DFT results

r2SCAN gives Rh3F4 (space group No. 65) a net magnetization of 0.0 μB/atom. r²SCAN+rVV10 predicts that KBa4Bi3O (space group No. 140) has a net magnetization of 0.0 μB/atom. r2SCAN gives La2BN3 (space group No. 63) a net magnetization of 0.0 μB/atom. r2SCAN predicts that Ba3B2Te6 (space group R-3c) has a net magnetization of 0.0 μB/atom. r2SCAN gives CaVO3F (space group No. 11) a net magnetization of 0.0 μB/atom. r²SCAN+rVV10 predicts that LiBiS2 (space group No. 166) has a net magnetization of 0.0 μB/atom. HSE06+D3 predicts that FeCN3H6S2 (space group No. 15) has a net magnetization of 0.0 μB/atom. r2SCAN gives Cr6Pt (space group No. 148) a net magnetization of 0.0 μB/atom. r²SCAN+rVV10 predicts that BiCuInSe4 (space group P21/m) has a net magnetization of 0.0 μB/atom. r²SCAN+U gives KV(HPO3)2 (space group No. 36) (remark: the magnetic order is undecided) a net magnetization of 0.2 μB/atom. r2SCAN gives Ta4Si3 (space group No. 220) a net magnetization of 0.0 μB/atom. r²SCANh gives tetragonal barium titanate (space group No. 99) a net magnetization of 0.0 μB/atom.